Computed values

| Compound | Space group | Case | Method | Metastable charge-state transition level (3+/2+) referenced to the VBM [eV] | Metastable charge-state transition level (3+/2+) under the CBM [eV] | Metastable charge-state transition level (2+/1+) referenced to the VBM [eV] | Metastable charge-state transition level (2+/1+) under the CBM [eV] |
|---|---|---|---|---|---|---|---|
| monoclinic IGZO | P2/m, No. 10 | tin–vacancy defect pair (Sn(Ga)–v(O)), ordered alloy | HSE | 1.24 | 1.75 | 0.97 | 2.01 |